r²SCAN+rVV10 predicts that Li2VF6 in P2/m has a cohesive energy per atom of 4.70 eV atom⁻¹.
r²SCAN+rVV10 gives CuHgBeAlTe4 in P2221 a cohesive energy per atom of 3.16 eV atom⁻¹.
DFT (r2SCAN) predicts that La₂Ca₃Ge₅ in Cmcm, No. 63 has a cohesive energy per atom of 4.17 eV atom⁻¹ and a D(E_F) of 0.37 per eV per atom.
DFT (r2SCAN) predicts that Ti2AgN in P-3m1 has a cohesive energy per atom of 5.28 eV atom⁻¹ and a D(E_F) of 0.608 per eV per atom.